DFT results

## ZrSnS4 in P2/m
PET-OMat-S+D3(BJ) (machine-learned potential) results
remark: without LO-TO splitting
maximum zone-center phonon frequency (no LO-TO splitting): 332 cm^-1

## MnFeNi in P3m1
SevenNet-l3i5 (machine-learned potential) results
remark: without LO-TO splitting
maximum zone-center phonon frequency (no LO-TO splitting): 411 cm^-1

## WPtPd in Imm2
PBEsol results
remark: without LO-TO splitting
maximum zone-center phonon frequency (no LO-TO splitting): 217 cm^-1

## NaBiAsBr in R3m
SevenNet-0+D3(BJ) (machine-learned potential) results
remark: without LO-TO splitting
maximum zone-center phonon frequency (no LO-TO splitting): 164 cm^-1

## NaBiSeTe in R3m
SevenNet-0 (machine-learned potential) results
remark: without LO-TO splitting
maximum zone-center phonon frequency (no LO-TO splitting): 144 cm^-1

## GeSSe in P3m1
PBE+D3(BJ) results
remark: without LO-TO splitting
maximum zone-center phonon frequency (no LO-TO splitting): 355 cm^-1

## W3MoS7Te in Cm
PET-OMAD-S+D3(BJ) (machine-learned potential) results
remark: without LO-TO splitting
maximum zone-center phonon frequency (no LO-TO splitting): 442 cm^-1

## HfTaNbC3 in Imm2
PET-OMAD-S (machine-learned potential) results
remark: without LO-TO splitting
maximum zone-center phonon frequency (no LO-TO splitting): 648 cm^-1